{"formula": "B4PAs2Sb(11-20) surface", "sg": "R3m", "case": "film thickness 5.1 Å", "xc": "PET-MAD-S 1.6 (machine-learned potential)", "surface energy γ [J m⁻²]": 1.4}
{"formula": "Mg4Ag5Sn(110) surface", "sg": "P4/mmm", "case": "film thickness 4.8 Å", "xc": "PBEsol", "D(E) averaged from about 0.2 eV below to about 0.2 eV above EF [states/eV per atom]": 0.395}
{"formula": "Co2FeAl", "sg": "Fm-3m", "case": "Li at the Co position, 25% Li doping", "xc": "TM", "D(E) averaged from about 0.4 eV below to about 0.4 eV above EF [states/eV per atom]": 0.428, "spin polarization P close to the Fermi level [%]": -4.81, "total magnetization of the cell [μ_B]": 8.328, "maximum spin magnetic moment on a single atom [μ_B]": 2.672}
{"formula": "In2GaPAs2", "sg": "Pm", "case": "Sn at the As position (site 4 of 4), substitution level 1/8", "xc": "r²SCAN+rVV10", "remark": "doubtful: the moment doesn't fit the electron count, so bands are partly filled on this k-mesh", "total magnetization of the cell [μ_B]": 0.629, "maximum spin magnetic moment on a single atom [μ_B]": 0.134}
{"formula": "Na3HCl2", "sg": "P-3m1", "xc": "r2SCAN", "atomic volume [Å³/atom]": 20}
{"formula": "Cd4Zn3S4Se3", "sg": "R3m", "case": "Br at the S position (site 3 of 4), substitution level 1/12", "xc": "r²SCAN+rVV10", "remark": "doubtful: it includes the strain energy of another functional's geometry", "substitution energy [eV]": 1.2}
{"formula": "MoRuGe", "sg": "P-6m2", "case": "(11-20) surface, 4.2 Å film", "xc": "rev-vdW-DF2", "WF [eV]": 4.7}
{"formula": "Pb5HgTe6", "sg": "C2/m", "case": "neutral vacant Pb site (site 3 of 3), 36-site supercell, all Δμ = 0 relative to the elemental phases", "xc": "LDA", "remark": "doubtful: it includes the strain energy of another functional's geometry", "formation enthalpy [eV]": 2.0}
{"formula": "Hf2Sn(001) surface", "sg": "I4/mmm", "case": "film thickness 9.6 Å", "xc": "PBEsol", "surface energy γ [J m⁻²]": 2.7}
{"formula": "Sr2AuIn3", "sg": "Cm", "xc": "PBEsol", "atomic volume [Å³/atom]": 27}
{"formula": "Cu2HfAs2", "sg": "P-3m1", "case": "neutral He in an interstitial position, 30-atom host supercell", "xc": "PBEsol", "D(E) averaged from about 0.4 eV below to about 0.4 eV above EF [states/eV per atom]": 0.195}
{"formula": "Cd3Zn4SSe6", "sg": "Cm", "case": "In at the Cd position (site 1 of 3), 11.1% In doping", "xc": "HSE06", "theoretical maximum bandgap in the neighbourhood of the Fermi energy [eV]": 1.620, "theoretical energy gap between occupied and unoccupied states [eV]": 0.000}
{"formula": "LaSnSe", "sg": "I4/mmm", "case": "(100) surface, 4.2 Å film", "xc": "r2SCAN", "surface energy γ [J m⁻²]": 0.7}
{"formula": "SrCaSSe", "sg": "R3m", "case": "neutral vacant Se site, 28-site supercell, all Δμ = 0 relative to the elemental phases", "xc": "r²SCAN+D3(BJ)-ATM", "formation enthalpy [eV]": 5.3}
{"formula": "InHfZr4N4", "sg": "Cm", "xc": "BEEF-vdW", "formation energy per atom [eV per atom]": -0.8}
{"formula": "NaMn3O6(100) surface", "sg": "C2/m", "case": "film thickness 9.4 Å", "xc": "SCAN+rVV10", "magnetization M [μB per atom]": 0.9}